Formula, Case, Method, Remark, Bader charge of the reacting F atom at the transition state [e], Bader charge of the reacting H atom at the transition state [e]
(110) MgF2, "ligand transfer F* + Hhfac → hfac* + HF, which hands hfac to a top Mg atom (originally bonded to 5 F), surface unit cell of 1.58 nm²", r2SCAN+rVV10, the saddle covers only part of the step, -0.86, 0.69